Simulation summary

- S2Sn, 2D sheet: PBE valence band maximum below the vacuum level 6.8 eV
- Sn3SiGe5C9 (P31m): PBEsol a-axis lattice constant 5.757 Å, c 8.175 Å, mass per unit volume 6.053 g/cm3, average nearest-neighbor distance 1.979 Å, min. Ge–1NN distance 1.940 Å, longest Ge–neighbour distance in the first coordination sphere 2.049 Å
- O2Zr (Pca2_1, no. 29), +0.5% equibiaxial strain in (001): PET-OMAD-S (machine-learned potential) energy relative to the unstrained structure 0.754 meV per atom, mean biaxial stress (tension positive) 2.144 GPa
- CoI4Ni (C2/m, no. 12), +2% equibiaxial strain in (100): vdW-DF-C09 magnetic moment 0.5 μB/atom
- CdPbSe2 (I4/mcm, no. 140): PBE (remark: without LO-TO splitting) ω_max(Γ) 184 cm^-1
- SrGaGeH (P3m1), on the lattice of CaGaGeH: PBE (remark: doubtful) average nearest-neighbor distance 2.118 Å
- C4Ge4NbSi7 (P3m1, no. 156): PET-OMat-S (machine-learned potential) (remark: doubtful: it includes the strain energy of another functional's geometry) E_form 0.2 eV/atom
- NiSiTa4 (P4/mcc, no. 124): PBE magnetic moment 0.0 μB/atom
- HgZn2Te3 (P63mc): PBE effective mass of electrons 0.04 m_e
- S3W (Pm-3m, no. 221): PET-OMat-S (machine-learned potential) (remark: doubtful: it includes the strain energy of another functional's geometry) E_form 0.0 eV/atom
- AsLi3O4 (Pnma, no. 62), fixed Li3PO4 cell: LDA (remark: doubtful) hole effective mass (harmonic mean over directions) 4.445 m_e
- Mo4SSeTe6 (P3m1, no. 156), +3% (10-10) biaxial strain, out-of-plane dimension fixed: rev-vdW-DF2 average nearest-neighbor distance 2.653 Å, min. Mo–1NN distance 2.467 Å, longest Mo–neighbour distance in the first coordination sphere 2.753 Å
- SeTeZr, 2D sheet: PBEsol a-axis lattice constant 3.812 Å, average nearest-neighbor distance 2.739 Å, thickness between the outermost atoms 3.381 Å
- CoTi (P4/mmm, no. 123), at 9 gigapascals: LDA DOS within ~0.4 eV of EF 1.201 states/eV per atom, largest on-site spin moment 0.000 μ_B
- MoTa2 (P-3m1), on the lattice of NbTa2: PET-OMat-S (machine-learned potential) wavenumber of the lowest-lying optical phonon at the Brillouin zone centre (negative if imaginary) 113.1 cm^-1
- rock salt CsF, +3% equibiaxial strain in (001): HSE06@PBE theoretical energy gap 7.2 eV [lab value: unstrained CsF (NaCl structure, Fm-3m): band gap 9.8 eV]
- PbHfMoO6 (F-43m): PBE (remark: doubtful) hole effective mass (harmonic mean over directions) 1.769 m_e
- IrO4Ru (P-42_1m, no. 113), -1.5% equibiaxial strain in (110): MACE-MPA-0 (machine-learned potential) energy relative to the unstrained structure 8.456 meV per atom, mean biaxial stress (tension positive) -8.319 GPa
- rock salt FRb, -3% (110) biaxial strain, out-of-plane dimension fixed: PBE average nearest-neighbor distance 2.785 Å, min. Rb–1NN distance 2.785 Å, longest Rb–neighbour distance in the first coordination sphere 2.829 Å
- C3Si2Ti (P3m1, no. 156): SCAN theoretical energy gap 1.1 eV
- CoGe2Pt3Si2 (Pm, no. 6): PET-OMat-S (machine-learned potential) K0 154 GPa
- HfMo2N6W3 (C2/m, no. 12), at 2 gigapascals: LDA DOS within ~0.4 eV of EF 0.356 states/eV per atom
- GeSi3Ti2 (C2, no. 5): r2SCAN DOS within ~0.2 eV of EF 0.346 states/eV per atom
- fluorite TiO2 (Fm-3m): r2SCAN E_form -3.0 eV/atom [lab value: TiO2 (rutile, P42/mnm): formation enthalpy -912 kJ/mol (298 K)]